When La2Ir2Al [C2/c] is calculated with r²SCAN, the ħω_p (intraband, unscreened) is 2.32 eV, the smallest principal value of unscreened ħω_p is 2.20 eV, the first (lowest) plasmon energy is 12.27 eV, the α_s (opaque sample) is 45 %, the daylight transmittance of a 10 nm film is 27 % and the hyperbolic bandwidth is 0.00 eV.

When Ba3Au3In8 [Immm] is calculated with r²SCAN, the ħω_p (intraband, unscreened) is 3.16 eV, the smallest principal value of unscreened ħω_p is 3.07 eV, the first (lowest) plasmon energy is 10.41 eV, the quasi-static Q_LSPR (−ε_1/ε_2) at 633 nm is 0.12, the α_s (opaque sample) is 38 % and the daylight transmittance of a 10 nm film is 18 %.